Computed values

| crystal | space group | system | functional | remark | result |
|---|---|---|---|---|---|
| an antiparallel bilayer of H-WTe2 on H-MoTe2 midway between AbA BaB and AbA CbC stacking | - | sites lettered from the bottom, anions in capitals, strained to a common lattice | optB86b-vdW | not checked against measurements; sensitive to the choice of valence shells | E − E(AbA BaB) 41.49 meV per unit cell; d_int (distance between the layers' facing atomic planes) 3.635 Å |
| Gd-doped polar orthorhombic ZrO2 (Pca2₁) with Gd on 12.5% of cation sites and charge-compensating vacancies on 3.12% of O sites | - | (111) epitaxial film, 0% biaxial strain, alloy modeled by one Zr28Gd4O62 SQS | r2SCAN+rVV10 | not checked against measurements; a more distorted form of the stress-free polar phase is lower | one third of the trace of the static dielectric tensor at fixed strain 26.8; out-of-plane static relative permittivity of the film, strain-clamped 25.3; direction-averaged optical permittivity 4.88; static dielectric constant along the long a axis at fixed strain 20.9; ε_22(0), electronic plus ionic, at fixed strain 26.4; static dielectric tensor component ε_33 at fixed strain, with 3 along the polar axis c 33.2 |
| InGaZnO4 (amorphous, quench rate = 3 K/ps) | - | Zn atom (bonded to 4 O; 2.17 Å from the defect) at an O vacancy (charge +2; the missing O was bonded to 1 In, 1 Ga and 1 Zn; nearest metals Zn at 2.2 Å, Ga at 2.5 Å, In at 2.7 Å, Ga at 3.2 Å and In at 3.4 Å) | LAK on r2SCAN geometries | such values missed their lab check; a learned potential made the glass | ⁶⁷Zn NMR quadrupolar coupling parameter C_Q 42.1 MHz |
| gas-phase addition pathway from MoO2I2 + SiH4 to Mo(SiH3O)(OH)I2 | - | - | ωB97X-D3(BJ) | - | q(Mo) (Hirshfeld, product) 0.65 e; q(Si) (Hirshfeld, product) 0.38 e |
| CH3CH(CH3)OH adsorbed on Rh(111) already carrying 9.9 CO adsorbates per square nanometre | - | slab area 1.01 × 10⁻¹⁴ cm² per cell | rev-vdW-DF2 | - | total net Bader charge summed over the adsorbate atoms 0.17 e; work function change upon adsorption, ΔΦ -0.95 eV; upper end of the adsorbate's harmonic vibrational spectrum 3530 cm-1 |
| the reaction Ta(NH3)F4* → TaF4* + NH3* on N-terminated ε-TaN(10-11) | - | - | harmonic transition-state theory on rev-vdW-DF2 | this method missed its lab check on barriers; the barrier may be too low, as DFT didn't follow the whole path | log10 of the forward rate coefficient in s⁻¹ at 200 °C 5.5; log10 of the forward rate coefficient in s⁻¹ at 300 °C 6.7; log10 of the forward rate coefficient in s⁻¹ at 400 °C 7.6; log10 of the site-normalized backward rate constant in s⁻¹ at unit coverages, 300 °C 1.7 |
| Ru(10-15) slab with adsorbed cyclo[C(C(CH2)2)CCHC(CH3)CHCH] | - | - | rev-vdW-DF2 | - | shortest C–Ru bond length between adsorbate and surface 2.04 Å; shortest H–Ru bond length between adsorbate and surface 1.96 Å; carbon–hydrogen bond length in the adsorbate 1.15 Å; longest C-C bond length in the adsorbate 1.51 Å |
| (2×2)-O_fcc/Ir(111) at θ_O = 0.25 | - | surface Ir atom (bonded to 9 Ir, and to C of the adsorbate; 1.1 Å below the adsorbate-free surface's top heavy atom) beside reacted CF2 (split into CF (on Ir and O) and F (on Ir)), surface coverage 0.98 nm⁻² | r2SCAN on r2SCAN+rVV10 geometries | other products may be lower | ground-state q_Bader(Ir) 0.09 e; Bader charge on Ir in the core-hole state, including the charge of the hole -0.08 e |
| LaNiPO | P4/nmm | r2SCAN structure | HSE | - | ρ₀λ product along a (constant mean free path approximation) 12.1 ×10⁻¹⁶ Ω m²; ρ₀λ product along c (constant mean free path approximation) 1430 ×10⁻¹⁶ Ω m²; ρ×λ figure of merit (constant mean free path, from the isotropic average of the conductivity tensor) 18.1 ×10⁻¹⁶ Ω m² |
| the aqueous oxidation of the Si-Si bond of Si(SiH3)2(OH)-SiH3 (a cluster model of silicon) by HO2⁻ | - | 2 further explicit waters, etchant at 1 mol/L, multistep oxidation | ωB97M-V/SMD//B3LYP-D4 | this method missed its lab check | Gibbs free energy of association of the separated reactants into the reactant complex at 25 °C -4.1 kJ/mol; G_rel of the 1st TS (forming Si–O bond, 25 °C, zero at separated reactants) 17.9 kJ/mol; G_rel of the intermediate (adduct, 25 °C, separated reactants as reference) 11.2 kJ/mol; free energy of the second transition state (Si–O bond forming, Si–Si and O–O bonds breaking, hydrogen transfer) with respect to the isolated reactants at 25 °C 17.2 kJ/mol; Gibbs energy ΔG of the post-reactive complex relative to the reactants at infinite separation (25 °C) -532.2 kJ/mol |
| diamond cubic Si | Fd-3m | Fe on Si's site, charge +1, spin 3/2, about Cs symmetry, nucleus: Si with 3 Si at 2.32 to 2.37 Å and 1 Fe at 2.39 Å, 2.39 Å from the atom with the most spin, mean of 2 alike | PBEsol on HSE06 geometries | not fully relaxed; another electronic state than HSE06's; may be spin-contaminated; not a gapped ground state in this method; sensitive to the k-mesh; rough, as it's sensitive to the k-mesh; the isotropic part lacks core polarization | Si-29 contact hyperfine constant 8.48 MHz; axial spin-dipolar term b of the ²⁹Si A-tensor (A∥ = a_iso + 2b) 0.91 MHz |
| amorphous phase of In-Ga-Zn-O with 2:1:3 cation stoichiometry | - | O atom (bonded to 1 In, 1 Ga and 2 Zn at 1.92 to 2.23 Å), defect-free, melt-quenched sample 1 | r²SCAN | such values missed their lab check; a learned potential made the glass; the sign means little, as η is near 1 | ¹⁷O QCC (C_Q) 1.96 MHz; asymmetry parameter η of the electric field gradient tensor 0.93 |
| gaseous RuO2Br | - | name: bromodioxoruthenium | binary-encounter-Bethe (BEB) theory on Hartree-Fock orbitals with an ωB97M-V threshold | not checked against measurements; Hartree-Fock's electronic state may differ from DFT's | Maxwellian electron-impact ionization rate coefficient at T_e = 2 eV 2e-16 m³/s; Maxwellian electron-impact ionization rate coefficient at T_e = 3 eV 1.8e-15 m³/s; Maxwellian electron-impact ionization rate coefficient at T_e = 5 eV 1.2e-14 m³/s; Maxwellian electron-impact ionization rate coefficient at T_e = 10 eV 6.5e-14 m³/s |
| NH2/NH-terminated amorphous Si3N4 (4.3 NH2/nm², 4.3 NH/nm²) | - | trichloro(propyl)silane adsorbed, 1.16 nm² supercell, gas pressure 10 Pa | transition-state theory on ωB97M-V//r2SCAN+rVV10 | not checked against measurements; one patch of a glass that a learned potential made; the slab has a lower form | log₁₀ of the equilibrium fractional surface coverage of the undissociated molecule at 250 °C, reactions excluded -7.0 |
| 2H-WS2 | - | Mg_i, using elemental reference phases for the atomic chemical potentials | HSE | a lower state may be missing; not checked against measurements | E_form (E_F at midgap) 0.77 eV; lowest-formation-energy charge state at midgap 2 e; formation energy in the +2 charge state with the Fermi level at the valence band maximum -0.82 eV; formation energy in the +1 charge state with the Fermi level at the valence band maximum 0.28 eV; formation energy in the 0 charge state with the Fermi level at the valence band maximum 1.61 eV |
| C2H4 on fluorinated β-Ga2O3(010) (2.9 terminal F and 8.7 bridging F per nm²) | - | associative (non-dissociative) adsorption at 0.73 nm⁻² | RPBE-D3//r2SCAN+rVV10 | not checked against measurements; the surface is metastable, as it has a lower form; a bond of the surface opens | E_ads (negative for stable adsorption) -0.50 eV |
| H/MoSi2(112) (tetragonal, Si termination, F precoverage 9.7 nm⁻²) | - | slab area 1.24 × 10⁻¹⁴ cm² per cell | optB88-vdW//rev-vdW-DF2 | the same calculation in rev-vdW-DF2 missed its lab check on clean surfaces; the surface itself rearranges; may include a further rebuilding of the surface | E_form (ref. H2(g)) -0.21 eV; change in E_ads with respect to the pristine surface (positive = less strongly bound) 0.33 eV |
| the reaction acac* → CH3CCHC(CH3)O* + O* on Al/Co-terminated CoAl(110) | - | acac: acetylacetonate | r2SCAN+rVV10//rev-vdW-DF2 | the same calculation in rev-vdW-DF2 missed its lab check; the slab's lower magnetic state isn't used | activation energy (E_a) relative to the adsorbed reactant state 0.65 eV |
| tetragonal (P42/nmc) Hf0.5Zr0.5O2 with uncompensated vacancies on 1.56% of the O sites | - | clamped to the polar phase's (001) plane at -2% biaxial strain, in its own lowest orientation, one quasi-random Hf16Zr16O63 cell | DFT-LDA | not checked against measurements | direction-averaged optical permittivity 5.66 |
| gas-phase reaction HfCl3(OiPr) → HfCl3(OH) + propene | - | - | transition-state theory on ωB97M(2)//PBE0-D3(BJ) | not checked against measurements | base-10 logarithm of the high-pressure limiting rate constant (in s⁻¹) at 200 °C -12.5; base-10 logarithm of the high-pressure limiting rate constant (in s⁻¹) at 300 °C -7.9; base-10 logarithm of the high-pressure limiting rate constant (in s⁻¹) at 400 °C -4.7 |
| gas-phase reaction Fe(mmp)3 → Fe(mmp)2 + mmp | - | mmp: 1-methoxy-2-methyl-2-propoxo | r2SCAN-D4//PBE0-D3(BJ) | not checked against measurements | ΔH_diss(298 K) of the bond 279.6 kJ/mol |
| adlayer of atomic Si on Si-terminated C49-TiSi2(021) (axes a < c < b) | - | slab area 1.36 × 10⁻¹⁴ cm² per cell | rev-vdW-DF2 | at best metastable in rev-vdW-DF2 | φ (coverage 14.7 nm⁻²) 4.95 eV; Bader net charge per adsorbed species (mean) at 14.7/nm² -0.07 e; φ (coverage 18.4 nm⁻²) 4.89 eV; Bader net charge per adsorbed species (mean) at 18.4/nm² -0.06 e |
| TaP | I41md | - | PBEsol + non-self-consistent spin-orbit coupling on rescaled r2SCAN geometries | not checked against measurements | ballistic conductance per cross-sectional area of the bulk crystal for [11-1] transport at 300 K 0.0236 ×10¹⁵ S/m² |
| gas-phase reaction MoF5(NMe2) → MoF5 + NMe2 | - | - | ωB97M(2)//PBE0-D3(BJ) | not checked against measurements | ΔH_diss(298 K) of the bond 216.0 kJ/mol |